## cubic diamond (C), Mn substitutional, net spin 1 μB at charge 0 and 0 μB at charge -1
DD-r²SCAN results
remark: such values missed their lab check
photoluminescence linewidth at 0 K for recombination of a conduction-band electron with the defect in charge state 0: 0.13 eV
photoluminescence linewidth at 0 K for recombination of a valence-band hole with the defect in charge state -1: 0.13 eV

## α-Al2O3 in R-3c, vanadium (V, which isn't a vacancy) on Al's site, net spin 2 μB at charge 0 and 3 μB at charge -1
HSE06 results
remark: such values missed their lab check
photoluminescence linewidth at 0 K for recombination of a conduction-band electron with the defect in charge state 0: 0.77 eV
photoluminescence linewidth at 0 K for recombination of a valence-band hole with the defect in charge state -1: 0.76 eV

## ZrHfO4 in Pc, vacancy–Sc defect pair (VO–ScHf), O site, 2 Hf + 2 Zr neighbours at a mean 2.19 Å, net moment 1 μB at charge -2 and 0 μB at charge -3, metastable form at charge -3
r2SCAN results
remark: the pair isn't bound at some charges; one charge would lose its carrier to a band; the host also self-traps holes; such values missed their lab check
photoluminescence linewidth at 0 K for recombination of a valence-band hole with the defect in charge state -3: 0.45 eV

## m-HfO2, vacancy–W defect pair (VO–WHf), 4-coordinate O site, mean O–Hf bond length 2.20 Å, spin-only moments 1 μB (charge +1) and 2 μB (charge 0)
HSE06 results
remark: such values missed their lab check
photoluminescence linewidth at 0 K for recombination of a conduction-band electron with the defect in charge state +1: 0.49 eV